CaLa4Mg (P4/mmm) by DFT-r2SCAN -> plasma frequency ω<sub>p</sub> 2.29 eV, root-mean-square Fermi velocity 2.75 ×10⁵ m/s, ρλ 27.7 ×10⁻¹⁶ Ω m², minimum plasma frequency 2.17 eV, largest principal plasma frequency 2.35 eV, resistivity scaling figure of merit ρλ for the best axis 26.8 ×10⁻¹⁶ Ω m²